TlScZr2Se6 in P-31m / r2SCAN / density 4.86 g/cm³ / energy above competing phases 6 meV/atom / cohesive energy 4.79 eV/atom
RbSi5P3 in Pmmn / a learned potential, on slabs that it relaxed and DFT didn't / mean surface energy of the equilibrium shape, from slabs that a learned potential relaxed and DFT didn't 0.67 J/m² / share of the equilibrium shape on its main form of face, from slabs that a learned potential relaxed and DFT didn't 51 % / flatness of the equilibrium shape, from slabs that a learned potential relaxed and DFT didn't 2.15 / elongation of the equilibrium shape, from slabs that a learned potential relaxed and DFT didn't 1.14 / sphericity of the equilibrium shape, from slabs that a learned potential relaxed and DFT didn't 0.81
NdCuBi2 in P4/nmm, (102) surface / r2SCAN+rVV10 / surface energy 0.87 J/m²
Li2BeS2 in Ibam / r2SCAN / density 1.96 g/cm³ / energy above competing phases 72 meV/atom / cohesive energy 3.90 eV/atom